Simulation summary

Calculations on trigonal Ga3Al3P2As4 (P3m1) with PBEsol (remark: doubtful) yield a CBM effective mass of 0.10 m_e.
Calculations on tetragonal ordered Sn0.2Si0.8C (I-4m2) (-3% isotropic strain within the (100) plane) with PBEsol yield a mean atomic volume of 10.8 Å³ per atom.
Calculations on tetragonal ordered Hf0.4Zr0.6O2 (I4/mmm) (+0.75% isotropic strain within the (001) plane) with PBE yield a lattice parameter a of 3.633 Å, a c-axis length of 25.43 Å, a volumetric mass density of 7.822 g cm⁻³, a nearest-neighbor distance averaged over all atoms of 2.214 Å, a shortest O–neighbor distance in the first coordination shell of 2.210 Å and a longest O–neighbour distance in the first coordination sphere of 2.223 Å.
With Stillinger-Weber (force field), we obtain for Cd4Hg2SSe5 (P3m1) a mean atomic volume of 27.3 Å³ per atom.